DFT results

Pb₄SSe₂Te (Fmmm) / HSE06 / photon energy at which the absorption coefficient reaches 10 μm⁻¹ 1.788 eV / spectral reflectance at 589 nm 51.68 % / refractive index at 589 nm 5.780 / refractive index at 193 nm 0.824 / extinction coefficient k at 193 nm 1.450